Computed values

SrSn2 (R-3m) | GGA-PBEsol | modulus of rigidity (G) 22 GPa | modulus of elasticity 56 GPa
AlFe₃O₆ (Ia-3) | r2SCAN+U | modulus of rigidity (G) 98 GPa | modulus of elasticity 254 GPa
InNaPo₂ (R-3m) | r²SCAN | modulus of rigidity (G) 16 GPa | modulus of elasticity 39 GPa
calcium nitride (I4/m) | r²SCAN | modulus of rigidity (G) 14 GPa | modulus of elasticity 35 GPa
w-boron nitride (P6₃mc) | r²SCAN | modulus of rigidity (G) 404.9 GPa | modulus of elasticity 903 GPa [experimental value: BN (cubic, F-43m): shear modulus 405 GPa (polycrystal, 298 K); BN (phase not stated): Young's modulus 83 GPa (ceramic, hot-pressed, 5% porosity)]
La20Mn8AgC12Sb7 (Fm-3m) | r²SCAN | modulus of rigidity (G) 40 GPa | modulus of elasticity 99 GPa
CrPoI (F-43m) | r2SCAN+rVV10 | modulus of rigidity (G) 15 GPa | modulus of elasticity 37 GPa
Os₂Re₆Zr₃Pa (P3m1) | r²SCAN | modulus of rigidity (G) 55 GPa | modulus of elasticity 154 GPa
PtPd₂Fe₃ (Cmmm) | r²SCAN | modulus of rigidity (G) 79 GPa | modulus of elasticity 209 GPa
Mn₂SiC (P6₃/mmc) | r²SCAN | modulus of rigidity (G) 109 GPa | modulus of elasticity 275 GPa
copper metasilicate (Pnma) | r2SCAN+U | modulus of rigidity (G) 69 GPa | modulus of elasticity 181 GPa
Ni₃Mg₃CuLiO₈ (C2/m) | r2SCAN+U | modulus of rigidity (G) 94 GPa | modulus of elasticity 239 GPa
Y4InN5 (I4/m) | GGA-PBEsol | modulus of rigidity (G) 108 GPa | modulus of elasticity 266 GPa
MgNb2O6 (P3) | r²SCAN | modulus of rigidity (G) 92 GPa | modulus of elasticity 229 GPa
MgSm₂S₄ (Fd-3m) | r²SCAN | modulus of rigidity (G) 25 GPa | modulus of elasticity 66 GPa
vanadium pentoxide (P2₁/m), spin polarization neglected | r2SCAN+U+rVV10 | modulus of rigidity (G) 34.5 GPa | modulus of elasticity 86.5 GPa
SnPb₃AuKRbCs (Pc) | r²SCAN | modulus of rigidity (G) 8 GPa | modulus of elasticity 20 GPa
Be₄Cr₂WB₄ (I4/mmm) | r²SCAN | modulus of rigidity (G) 195 GPa | modulus of elasticity 444 GPa
Ge₂As₂Te₅ (P-3m1) | r2SCAN+D4 | modulus of rigidity (G) 27 GPa | modulus of elasticity 66 GPa
CeCoB4 (Cmmm) | r²SCAN | modulus of rigidity (G) 159.9 GPa | modulus of elasticity 378 GPa
Pd₄TiSc₃Sb₄ (P-43m) | r²SCAN | modulus of rigidity (G) 45 GPa | modulus of elasticity 119 GPa
Al₁₇O₂₁N₃ (P1) | r²SCAN | modulus of rigidity (G) 133 GPa | modulus of elasticity 333 GPa
barium zirconium borate (R-3c) | r²SCAN | modulus of rigidity (G) 36 GPa | modulus of elasticity 96 GPa
TcNb₃ (Fm-3m) | r²SCAN | modulus of rigidity (G) 64 GPa | modulus of elasticity 175 GPa